We ran HSE06 on r²SCAN geometries on an O atom (bonded to 1 In, 1 Ga and 2 Zn at 1.84 to 2.52 Å) in a-InGaZnO₄ obtained at a quenching rate of 270 K ps⁻¹ (non-defective cell, melt-quench realization 5) (remark: such values missed their lab check; a learned potential made the glass) and found that its electric quadrupole coupling constant C_Q of the O-17 nucleus is -2.71 MHz. When an O atom (bonded to 2 In, 1 Ga and 1 Zn at 2.06 to 2.18 Å) in amorphous oxide with a metal composition of In:Ga:Zn = 4:1:1 (non-defective cell, melt-quench realization 4) is calculated with r²SCAN with semicore states (remark: such values missed their lab check; a learned potential made the glass), the electric quadrupole coupling constant C_Q of the O-17 nucleus is -1.10 MHz. When an O atom (bonded to 4 Zn; 3.50 Å from the defect) at an O vacancy (charge 0; the missing O was bonded to 1 In and 3 Zn; nearest metals Zn at 1.6 Å, Zn at 1.8 Å, In at 1.9 Å, Zn at 3.1 Å and Zn at 3.2 Å) in indium zinc oxide (amorphous, 1 In per 3 Zn) is calculated with LAK on r²SCAN geometries (remark: such values missed their lab check; a learned potential made the glass; it may ionize in a larger cell; the sign means little, as η is near 1), the electric quadrupole coupling constant C_Q of the O-17 nucleus is 1.77 MHz. When an O atom (bonded to 3 In and 1 Zn at 1.95 to 2.34 Å) in amorphous oxide with a metal composition of In:Ga:Zn = 4:2:3 (non-defective cell, melt-quench realization 3) is calculated with r²SCAN (remark: such values missed their lab check; a learned potential made the glass), the electric quadrupole coupling constant C_Q of the O-17 nucleus is 2.77 MHz and the electric field gradient asymmetry parameter is 0.05.